crystal; system; theory; remark; result
clean monoclinic ZrO2(-111) slab; Si atom (bonded to 2 H and 2 N, and to O of the surface) of intact adsorbed SiH2(NHtBu)2, surface concentration Γ = 0.75 nm⁻²; r²SCAN ΔSCF on r²SCAN+rVV10 geometries; its lab check passed, but had no case like this; Si 2p3/2 binding energy (referenced to the vacuum level of the adsorbate-free surface, calibrated to one measured line) 106.55 eV
clean 2×1-reconstructed Ge(001) surface; "band of the bend of GeH bonded to B and two Ge (mixed with the rock of BH2 bonded to two Ge; the higher in wavenumber of 2 such; one mode per cell) at the reacting site after the step BH3(g) → BH2* + H* (at the two atoms of one dimer (bare Ge and bare Ge)), computational cell 2.6 nm² in area"; GGA-PBEsol; "not checked against measurements; other bonds also changed, which the equation doesn't show; the product may have lower forms"; absolute IR intensity A per cell (E-field perpendicular to the surface) 0.0 km/mol